Computed values

Ba$_4$As$_3$ (#220)
functional: r2SCAN+rVV10
shear modulus: 15 GPa
Young's modulus E: 40 GPa

BeBON (#160)
functional: DFT-r2SCAN
shear modulus: 253 GPa
Young's modulus E: 592 GPa

AgAlSe$_2$ (#19)
functional: r2SCAN+rVV10
shear modulus: 15 GPa
Young's modulus E: 42 GPa

La$_2$(SeO$_3$)$_3$ (#2)
functional: DFT-r2SCAN
shear modulus: 23 GPa
Young's modulus E: 61 GPa

Tl$_8$Cd$_3$Zn$_9$Te$_{16}$ (#1)
functional: DFT-r2SCAN
shear modulus: 17 GPa
Young's modulus E: 43 GPa

ScZrN$_2$ (#166)
functional: DFT-PBEsol
shear modulus: 165 GPa
Young's modulus E: 402 GPa

CsMo$_3$O$_8$ (#164)
functional: r2SCAN+U
shear modulus: 18 GPa
Young's modulus E: 44 GPa

Mg$_4$MnO$_5$ (#87)
functional: r2SCAN+U
shear modulus: 116 GPa
Young's modulus E: 281 GPa

YTa$_3$S$_6$ (#182)
functional: r2SCAN+rVV10
shear modulus: 63 GPa
Young's modulus E: 155 GPa

ZnIr$_2$Se$_4$ (#227)
functional: DFT-r2SCAN
shear modulus: 45 GPa
Young's modulus E: 117 GPa

Cs$_3$BiTe$_3$ (#15)
functional: r2SCAN+rVV10
shear modulus: 4 GPa
Young's modulus E: 11 GPa

NaC6 (Immm)
functional: DFT-r2SCAN
shear modulus: 87 GPa
Young's modulus E: 211 GPa

TlAl$_3$As$_4$ (#121)
functional: r2SCAN+rVV10
shear modulus: 38 GPa
Young's modulus E: 96 GPa

LaTh$_3$C$_2$As$_2$ (#166)
functional: DFT-PBEsol
shear modulus: 63 GPa
Young's modulus E: 161 GPa

Sr$_3$WO$_6$ (#1)
functional: r2SCAN+U
shear modulus: 47 GPa
Young's modulus E: 121 GPa

ZnNb$_4$S$_8$ (#216)
functional: r2SCAN+rVV10
shear modulus: 46 GPa
Young's modulus E: 118 GPa